Simulation summary

LaPtAs (#194), neutral arsenic monovacancy, 36-atom cell by r2SCAN+rVV10 -> density of states within about 0.4 eV of the Fermi level 0.294 states/eV per atom
Mn2Ga (#69) by HISS -> density of states within about 0.4 eV of the Fermi level 0.231 states/eV per atom, spin polarisation near the Fermi level 15.61 %, largest spin moment on one atom 4.235 μB
Zr3Pd4Ge2Si2 (#12), antimony-on-silicon substitution, 1 in 6 by vdW-DF3-opt2 -> density of states within about 0.4 eV of the Fermi level 0.401 states/eV per atom
Pd2NiAg3Sn2 (Pm) by HSE06 -> density of states within about 0.4 eV of the Fermi level 0.332 states/eV per atom
Mg2Sc2Ir4B (#139), cadmium-on-magnesium substitution, 1 in 8 by HSE06 -> density of states within about 0.4 eV of the Fermi level 0.194 states/eV per atom
CoPt4Ni3Si4 (#6), neutral interstitial hydrogen, 24-atom cell by r2SCAN -> density of states within about 0.4 eV of the Fermi level 0.241 states/eV per atom
AuCu7Sn8 (#10), neutral copper monovacancy (site 4 of 5), 32-atom cell by rev-vdW-DF2 -> density of states within about 0.4 eV of the Fermi level 0.347 states/eV per atom
WP2 (Cmc21), Li substituting for W, 25% Li by HSE06 -> density of states within about 0.4 eV of the Fermi level 0.180 states/eV per atom
Mg2Au4CuSn (#166) by AM05 -> density of states within about 0.4 eV of the Fermi level 0.281 states/eV per atom
LaScCu4 (#65), cobalt-on-copper substitution, 1 in 16 by HSE06 -> density of states within about 0.4 eV of the Fermi level 0.528 states/eV per atom
Fe3PdNi4 (#51), neutral iron monovacancy (site 2 of 3), 32-atom cell by PBEsol -> density of states within about 0.4 eV of the Fermi level 0.879 states/eV per atom, spin polarisation near the Fermi level -51.08 %, net spin moment of the cell 41.42 μB, largest spin moment on one atom 2.926 μB
ScNbPd6 (#123), neutral antisite niobium on the scandium sublattice, 32-atom cell by r2SCAN -> density of states within about 0.4 eV of the Fermi level 0.712 states/eV per atom